Computed values

formula & space group & functional & volume per atom [Å³ per atom] \\
\hline
Nb2Mo2CN2 & Imm2 & optB88-vdW & 11.7 \\